monoclinic copper(II) fluoride(010) surface (t_film = 11.6 Å) was studied in DFT-PBE, where its density of states within about 0.2 eV of the Fermi level equals 0.786 states/eV per atom.
Within DFT-PBEsol, L21 Co2FeSi(110) surface (t_film = 7.8 Å) is found to have a density of states within about 0.2 eV of the Fermi level of 0.619 states/eV per atom, a spin polarisation near the Fermi level of -17.63 % and a largest spin moment on one atom of 2.865 μB.
Within DFT-PBE, Nb2CN (space group Imm2) is found to have a density of states within about 0.2 eV of the Fermi level of 0.519 states/eV per atom and a mean Fermi velocity of 3.389 10⁵ m/s.
Cu2Pt(100) surface (space group I4/mmm) (t_film = 6.9 Å) was studied in WC, where its density of states within about 0.2 eV of the Fermi level equals 0.504 states/eV per atom.
PtSnSe4 (space group C2/m) was studied in DFT (LDA), where its density of states within about 0.2 eV of the Fermi level equals 0.125 states/eV per atom.
The (010) surface of TaWGe2Si2 (space group Amm2) (4.6 Å film) was studied in DFT-PBEsol, where its density of states within about 0.2 eV of the Fermi level equals 0.770 states/eV per atom.
A (111) film of Ag (about 10 Å thick, with Au for the outermost Ag) was studied in DFT-r2SCAN (remark: doubtful), where its density of states within about 0.2 eV of the Fermi level equals 0.275 states/eV per atom.
MnVO4 (space group Cmmm) was studied in DFT-PBEsol, where its density of states within about 0.2 eV of the Fermi level equals 0.481 states/eV per atom, its spin polarisation near the Fermi level equals -27.64 % and its largest spin moment on one atom equals 2.265 μB.